Computed values

| crystal | symmetry | functional | result |
|---|---|---|---|
| 2H-chromium diselenide | - | r2SCAN+rVV10 | mh* (ab plane) 1.7 m₀; effective mass of holes in the c direction 0.63 m₀ |
| tetragonal VCs2Br2Cl4 | I4/mmm, tetragonal | r2SCAN+U+rVV10 | mh* (ab plane) 3.2 m₀; effective mass of holes in the c direction 4.5 m₀ |
| monoclinic CoAc2CeO6 | P21/c, monoclinic | r2SCAN+U | hole effective mass along the b axis 1.2 m₀; hole effective mass along [100] 2.1 m₀; hole effective mass perpendicular to the ab plane 4.2 m₀ |
| monoclinic HfCrCuS4 | P2, monoclinic | DFT-r2SCAN | mh* (11° from a) 0.65 m₀; hole effective mass mh* at 11° from the (001) normal 2.3 m₀; hole effective mass along the b axis 2.3 m₀ |
| monoclinic C15H10CsNO4 | P21, monoclinic | r2SCAN+rVV10 | hole effective mass along the b axis 3.4 m₀; mh* (7° from a) 5.3 m₀; hole effective mass mh* at 7° from the (001) normal 24 m₀ |
| monoclinic MoFrBr6 | C2/c, monoclinic | r2SCAN+U+rVV10 | effective mass of holes in the c direction 2.2 m₀; hole effective mass along the b axis 2.4 m₀; effective mass of holes normal to the (100) plane 3.6 m₀ |
| Ga2S3 | P21/c | DFT-r2SCAN | hole effective mass at 10° from the normal to the bc plane 0.79 m₀; hole effective mass along the b axis 1.4 m₀; hole effective mass mh* at 10° from [001] 4.2 m₀ |
| ReSeS | P-1 | r2SCAN+rVV10 | effective mass of holes at 16° to the ac-plane normal 0.80 m₀; hole effective mass mh* at 21° from [001] 1.2 m₀; hole effective mass mh* at 23° to the [101] axis 2.7 m₀ |